reaction Zr(N(CH3)2)2(Cp)* → Zr(N(CH3)2)2* + (Cp)* on Al-terminated D023-ZrAl3(110) | rev-vdW-DF2 (remark: the saddle has no imaginary mode on a rigid slab) | stretched Zr-C bond length in the TS geometry (bond breaking): 3.81 Å | q_ads(TS), net Bader charge: -1.17 e | ΔZPE‡ (forward): -0.14 eV
ordered In₀.₂₅Al₀.₇₅P in P4̄3m, rhodium-on-indium substitution, ordered phase of the alloy | hybrid DFT (HSE06) | nearest-neighbour Rh–P distance, charge state -1: 2.36 Å | Rh displacement from the ideal lattice site, charge state -1: 0.01 Å | nearest-neighbour Rh–P distance, charge state -2: 2.34 Å | Rh displacement from the ideal lattice site, charge state -2: 0.16 Å